DFT results

Calculations on BaPd5 (P6/mmm) with PBE yield a volume of 19.8 Å³/atom.